LiInP2O7 (P21): calculated and measured properties

Density: calculated: HSE 3.48 g/cm³; r²SCAN 3.53 g/cm³ | expt.: 3.58 g/cm³ (monoclinic, calculated from lattice parameters)